Simulation summary

When a substitutional oxygen atom (OC) in C (Fd-3m) (charge -1, spin 1/2, about Cs symmetry, nucleus: C with 4 C at 1.47 to 1.55 Å, 1.47 Å from the atom with the most spin, mean of 2 alike) is calculated with HSE06, the principal ¹³C hyperfine value (smallest in size) is -22.9 MHz, the principal ¹³C hyperfine value (middle in size) is -25.4 MHz, the principal ¹³C hyperfine value (largest in size) is -26.1 MHz and the core-polarization part of the isotropic ¹³C hyperfine coupling is 3.14 MHz.
We ran HSE06 on a silicon monovacancy next to fluorine at an interstitial site (V_Si–F_i) in 4H-SiC (P63mc) (4H polytype, charge -2, spin 1/2, on the quasi-cubic site of Si, about Cs symmetry, nucleus: C with 3 Si at 1.82 to 1.83 Å, with the most spin) and found that its principal ¹³C hyperfine value (smallest in size) is 33.8 MHz, its principal ¹³C hyperfine value (middle in size) is 33.9 MHz, its principal ¹³C hyperfine value (largest in size) is 217 MHz and its core-polarization part of the isotropic ¹³C hyperfine coupling is -70.6 MHz.
When carbon incorporated on the silicon sublattice (CSi) in β-Si3N4 (charge -3, spin 1/2, about C1 symmetry, nucleus: C with 2 N at 1.45 Å and 1 Si at 1.94 Å, part of the defect and with the most spin) is calculated with HSE06 (remark: this charge is never the stable one), the principal ¹³C hyperfine value (smallest in size) is 125 MHz, the principal ¹³C hyperfine value (middle in size) is 126 MHz, the principal ¹³C hyperfine value (largest in size) is 352 MHz and the core-polarization part of the isotropic ¹³C hyperfine coupling is -86.6 MHz.